DFT results

r2SCAN predicts that Mg substituting for Mo at the coincidence interface of tetragonal MoSi₂(110) with Ti-terminated TiN(111) (one solute atom per 0.71 nm², matched at 4:9 surface cells, rotated by 0.1°, TiN strained by 0.9% and 0.6%) (remark: not checked against measurements; an idealized interface, with no sites tried inside the TiN; the conductor would break within itself first) has a free-surface segregation energy from a substitutional site in bulk MoSi2 (negative if bound) (solute on the TiN fracture surface) of -2.18 eV.